{"compound": "Co2Pd2Mn", "space_group": "I4mm", "method": "PET-OMat-S (machine-learned potential)", "bulk modulus [GPa]": 158}